Computed values

PBEsol run on FeCo4Zn2Sn [P4/mmm, No. 123] finished: G_Hill = 74.66 GPa, isotropic Young's modulus in the Voigt–Reuss–Hill (VRH) scheme = 197.9 GPa, elastic stiffness coefficient c11 = 327.8 GPa, elastic stiffness coefficient c12 = 73.86 GPa, elastic stiffness coefficient c13 = 170.4 GPa, elastic stiffness coefficient c33 = 218.1 GPa
r2SCAN run on TlNa4Cl5 [Immm, No. 71] finished: G_Hill = 12.79 GPa, isotropic Young's modulus in the Voigt–Reuss–Hill (VRH) scheme = 32.76 GPa, νH = 0.281, longitudinal acoustic velocity (polycrystalline average) = 3.630 km s⁻¹, speed of sound (shear waves, polycrystal) = 2.004 km s⁻¹